Computed values

cubic aluminum arsenide was studied in r2SCAN, where its elastic shear modulus equals 45 GPa and its Young's modulus E equals 113 GPa. In the lab, AlAs (F-43m) shows a shear modulus of 44 GPa and a Young's modulus of 116 GPa.
ScTe₂ [P3̄m1, no. 164] was studied in r²SCAN+D4, where its elastic shear modulus equals 5 GPa and its Young's modulus E equals 14 GPa.
TaCrB₂ [Amm2, no. 38] was studied in r2SCAN, where its elastic shear modulus equals 206 GPa and its Young's modulus E equals 502 GPa.
MgCo₂TiO₆ [R3, no. 146] was studied in r²SCAN+U, where its elastic shear modulus equals 116 GPa and its Young's modulus E equals 297 GPa.
LiSbP₂S₆ [R3, no. 146] was studied in r2SCAN, where its elastic shear modulus equals 8 GPa and its Young's modulus E equals 22 GPa.
ZnCo₃S₄ [P4̄m2, no. 115] was studied in r2SCAN, where its elastic shear modulus equals 36 GPa and its Young's modulus E equals 92 GPa.
Within r²SCAN+rVV10, MgP₂ [Pna2₁, no. 33] is found to have an elastic shear modulus of 24 GPa and a Young's modulus E of 63 GPa.
Cu₂Si₂As₃P [C2, no. 5] was studied in r2SCAN, where its elastic shear modulus equals 22 GPa and its Young's modulus E equals 60 GPa.